Calculated properties

amorphous 1:1:2 indium-gallium-zinc oxide, In atom (neighbours O at 2.02, 2.06 and 2.06 Å; H at 1.79 Å; nearest metal Ga at 3.16 Å; 1.79 Å from the defect) at an O vacancy holding two H (charge 0; as two H on metals; the missing O was bonded to 1 In, 1 Ga and 2 Zn; nearest metals In at 1.9 Å, Zn at 2.4 Å, Zn at 2.4 Å, Ga at 2.7 Å and Zn at 3.4 Å) by LAK ΔSCF on r2SCAN geometries (remark: not checked against measurements; a learned potential made the glass; includes a lasting rearrangement of the glass) => ΔBE(In 3d) relative to the In mean in the defect-free film 0.54 eV
HfO2 with an amorphous structure, reaction Hf-O + HF → Hf-F + H-O of one molecule with one Hf-O bond, bond selected as typical, Hf–O distance 2.01 Å, first shell of 5 O for the attacked Hf and 3 Hf for the leaving O, Hf–O–Hf angles involving the bond 104°, 137° by r2SCAN on r2SCAN+rVV10 geometries (remark: the same calculation in r2SCAN+rVV10 missed its lab check on reaction energies; a learned potential made the glass; other bonds change too; the search is unsure in glasses with a metal; the molecule splits at another bond first; the attacked bond doesn't fully break) => product-state energy with the free molecule plus empty glass as the zero of energy (negative = more stable) -0.03 eV
CaPb3 [Pm-3m], r2SCAN-optimized geometry by r2SCAN + Boltzmann transport with a constant mean free path (remark: not checked against measurements; the lattice has imaginary phonons at 295 K in one or more functionals) => [ρ(B) − ρ(0)]/ρ(0) (orbital, B ⊥ J, mean of three axes, Bλ = 100 T nm) 7.6 %, [ρ(B) − ρ(0)]/ρ(0) (orbital, B ⊥ J, mean of three axes, Bλ = 1000 T nm) 140 %, ordinary (orbital) longitudinal magnetoresistance averaged over three axes at a field–mean-free-path product of 100 T nm 2.2 %, ordinary (orbital) longitudinal magnetoresistance averaged over three axes at a field–mean-free-path product of 1000 T nm 18 %
amorphous 4:1:1 indium-gallium-zinc oxide, O atom (bonded to 4 In; 2.34 Å from the defect) at interstitial H (charge +1; as a hydroxyl; nearest metals In at 2.7 Å, In at 2.7 Å, In at 2.8 Å, In at 3.0 Å and In at 3.1 Å) by DFT (r2SCAN) (remark: not checked against measurements; a learned potential made the glass; the structure isn't a minimum in HSE06; includes a lasting rearrangement of the glass; without the cell's charged background, about 0.2 eV higher per unit of positive charge; with the core hole its sign may differ) => initial-state O 1s core-level binding energy shift relative to the O average in the defect-free film 0.16 eV, initial-state O 1s core-level binding energy shift relative to the same atom in the defect-free structure 0.03 eV
gas-phase abstraction reaction of O atoms with SiH4 to give SiH3 and OH by transition-state theory with Eckart tunneling on PW6B95-D3(BJ)//ωB97X-D3(BJ) (remark: a structure keeps a stray imaginary mode) => log10 k_HPL at 100 °C (k in cm³/molecule/s) -10.1, log10 k_HPL at 200 °C (k in cm³/molecule/s) -10.2, log10 k_HPL at 300 °C (k in cm³/molecule/s) -10.1, log10 k_HPL at 400 °C (k in cm³/molecule/s) -10.1
elementary step C2H2* + * → CHC* + H* on Mo(111) by harmonic transition-state theory on RPBE//rev-vdW-DF2 => log10 of the forward rate constant in s⁻¹ at 200 °C 8.7, log10 of the forward rate constant in s⁻¹ at 300 °C 9.5, log10 of the forward rate constant in s⁻¹ at 400 °C 10.1, base-10 logarithm of the per-site reverse rate constant in s⁻¹ at 300 °C and unit coverages 5.4, log10 of the reactive uptake coefficient per gas-surface collision at T = 300 °C 0.0
silicon atom replacing aluminum at the Σ3 [1-10](111) symmetric tilt grain boundary in IrAl of CsCl type, one segregated atom for every 0.62 nm² of boundary by RPBE (remark: not checked against measurements) => minimum segregation energy over all sites, relative to a substitutional site in bulk IrAl (negative if bound) -0.94 eV
α-cristobalite SiO2(101) with 4.9 single silanols per nm², C atom (in C4H11NSi; bonded to 3 H and C; one of 2 alike) of the adsorbed product of the step O-SiH2(NEt2)* + H → O-SiH(NEt2)* + H2 (earlier: SiH2(NEt2)2 binds at O-H and loses NEt2 as HNEt2), coverage 0.61 per nm² by r2SCAN ΔSCF on r2SCAN+rVV10 geometries (remark: its lab check passed, but had no case like this; the product may have lower forms) => C 1s core-electron binding energy (CEBE) from the adsorbate-free substrate's vacuum level on a scale anchored to one measured line 290.33 eV